{"compound": "a Si dangling bond (backed by three Si) near the interface of SiO2 on Si(001) (model 3)", "system": "0.8 Å into the Si from interface 2, total charge 0, reaction: Si• + HF → Si-F + H", "method": "r2SCAN", "remark": "one path at one site in one model; the released atom ends up bonded, not free; not checked against measurements", "energy of the initial state relative to the neutral dangling bond alone and HF in the gas [eV]": -0.13, "energy of the transition state relative to the neutral dangling bond alone and HF in the gas [eV]": 0.91}
{"compound": "Ga dangling bond back-bonded to three N atoms near the SiO2/GaN(1-100) interface", "system": "0.7 Å into the GaN from interface 2, total charge 0, reaction: Ga• + HF → Ga-F + H", "method": "HSE06", "remark": "one path at one site in one model; an end point may not be fully relaxed; not checked against measurements", "energy of the initial state relative to the neutral dangling bond alone and HF in the gas [eV]": 0.07, "energy of the final state relative to the neutral dangling bond alone and HF in the gas [eV]": 0.97, "reaction energy from separated reactants to separated products [eV]": 0.83}
{"compound": "silicon dangling bond with two Si neighbors and one O neighbor, near the interface between Si(001) and Al2O3", "system": "0.6 Å into the Si from interface 2, the lower (001) face of Si against Al2O3, total charge 0, reaction: Si• + HF → Si-F + H", "method": "r2SCAN", "remark": "one path at one site in one model; the released atom ends up bonded, not free; an end point may not be fully relaxed; the path dips below its start; not checked against measurements", "energy of the initial state relative to the neutral dangling bond alone and HF in the gas [eV]": -0.25}